DFT results

| Crystal | Space group | Method | Result |
|---|---|---|---|
| Sr7Ca5 | Cmmm | r²SCAN | V/N 50.2 Å^3/atom |
| Ca2PbUS6 | R3 | r2SCAN+rVV10 | ΔH_f -1.58 eV/atom |